HF2⁻-induced cleavage in water of the Si-Si bond in the Si(OH)-Si dimer of a silicon cluster model (a nine-atom Si(100) cage plus H caps), 3 extra explicit H2O, [etchant] = 1 M, associative pathway; PBE0-D3(BJ)/SMD//B3LYP-D4 (remark: this method missed its lab check; the change with temperature is unreliable); log10 of the Eyring rate per bond in s⁻¹ (80 °C, 1 mol/L of etchant): 2.9
amorphous Si3N4 surface with 4.3 NH2 nm⁻² and 4.3 NH nm⁻², reaction [C5H7O2]* + Ru(EtCp)(NC4H4) → EtCp* + [C5H7O2]Ru(NC4H4) (Ru(EtCp)(NC4H4) = (ethylcyclopentadienyl)(pyrrolyl)ruthenium) at a full inhibitor layer of acetylacetone (enol) (bound by Hacac + NH2* → C5H7O2* + NH3; 3.4 per nm²), less one molecule per cell,, surface cell area 1.16 nm², p = 10 Pa; transition-state theory on optB88-vdW//r2SCAN+rVV10 (remark: not checked against measurements; from a constrained structure, not a true saddle; its edge-sharing tetrahedra may be unusually reactive; one patch of a glass that a learned potential made; the slab has a lower form; with estimated vibrations); log10 of the rate constant of the reaction from the adsorbed state in s⁻¹ (250 °C): -47.3
the reaction Ta(NH2)(Cp)* → Ta(Cp)* + NH2* on N-terminated ε-TaN(10-11); harmonic transition-state theory on rev-vdW-DF2 (remark: this method missed its lab check on barriers); log10 of the forward rate constant in s⁻¹ (200 °C): 7.4; log10 of the forward rate constant in s⁻¹ (300 °C): 8.5; log10 of the forward rate constant in s⁻¹ (400 °C): 9.2; log10 of the backward rate constant in s⁻¹ (300 °C, per site at unit coverages): 5.1
O vacancy occupied by two H atoms in amorphous InGaZnO4 with a cooling rate of 3 K ps⁻¹, site-averaged value; DD-PBE0 (remark: a learned potential made the glass; not checked against measurements); transition level below conduction band (+2/0): -0.11 eV; transition level below conduction band (+2/0, after any downhill hop at each charge): -0.05 eV